(100) surface of Si0.5Ge0.5 with each dimer capped by OH at silicon and H at germanium, the groups alternating sides along the row, surface Ge atom (bonded to H, Si and Ge, and to Si of the adsorbate; 1.5 Å below the adsorbate-free surface's top heavy atom) beside reacted SiH2I2 (split into H2ISi (on Ge) and I (on Si)), adsorption density 0.82 nm⁻² | r2SCAN+rVV10 (remark: one random arrangement of the alloy; other products may be lower) | Ge-H bond distance 1.56 Å | Ge-Si bond distance 2.39 Å | Ge–Ge bond length 2.46 Å | length of the Ge-Si bond to the adsorbed species 2.38 Å